First-principles data

Q: What does LAK on r2SCAN geometries give for an O atom (bonded to 4 In at 2.12 to 2.38 Å) in low-density amorphous InGaZnO4 (4.75 g/cm³) (defect-free, quenched sample 2) (remark: such values missed their lab check; a learned potential made the glass)?
A: The ¹⁷O QCC (C_Q) is 2.35 MHz.